| Crystal | Symmetry | Case | Functional | ΔE relative to the P-1 configuration [meV per atom] |
|---|---|---|---|---|
| monoclinic SnSiGe2O8 | C2/m, No. 12 | ordering with C2/m symmetry, 67% of pairs unlike | DFT-PBE | -10.58 |